crystal & case & method & remark & shortest S-Si distance from the solute [Å] & shortest S-Mo distance from the solute [Å] & shortest S-N distance from the solute [Å] & Bader partial charge of the S impurity atom [e] & atomic volume of the S solute (Voronoi) [Å³] \\
\hline
Mo-site S at the commensurate MoSi2(110)/TaN(0001) heterointerface, with tetragonal MoSi2 and N-terminated TaN of WC type & most stable site, one solute atom per 0.71 nm², matched at 4:9 surface cells, rotated by 0.1°, TaN strained by 2.8% and 2.5% & DFT (r2SCAN) & an idealized interface, with no sites tried inside the TaN & 2.15 & 2.35 & 2.39 & -1.05 & 14.8 \\